According to r2SCAN+rVV10, Ba3Ca3TlBi2F in Amm2, orthorhombic has a V/N of 34.7 Å³ per atom. According to HSEsol, BaPb2F6 in I4/mmm, tetragonal has a calculated minimum direct band gap of 5.95 eV, a calculated SOC-corrected band gap of 4.97 eV, a density of 6.97 g cm⁻³ and an energy relative to the most stable decomposition products of 5 meV/atom. According to DFT-PBE, Cs2Se in Fm-3m, cubic has a net spin moment of 0.00 μ_B/atom. According to optB88-vdW, NbHSe2 in P63/mmc has a density of 6.05 g cm⁻³.